First-principles data

According to PBE (216 sites), NV⁻ in (−0.4, +0.6, −0.5)%-strained diamond with a back-site germanium impurity has a D value of 2092 MHz, an isotropic part of the ¹³C hyperfine tensor at C1 of 159 MHz and a carbon-13 dipolar hyperfine constant b at the C1 site of 25.9 MHz.
According to PBE spin-spin tensor, ClV⁺ in strained 3C-SiC (3 back Sn atoms, ε = (+0.4, −2, −2)%) has a D value of 1406 MHz and a rhombic fine-structure parameter E of 106 MHz.
According to PBE spin-spin tensor, 3C-SiC:NV⁻ (side C, strain ε = (+0.1%, +2%, −1.9%)) has a D value of 1392 MHz and a rhombic fine-structure parameter E of 613 MHz.